Calculated properties

compound  symmetry  system  functional  lowest optical phonon at the zone centre (negative if imaginary) [cm⁻¹]
MnGaGe  P4/nmm  -0.8% [100] uniaxial strain  r2SCAN  91.07
W2N  P63/mmc  -  PBEsol  46.38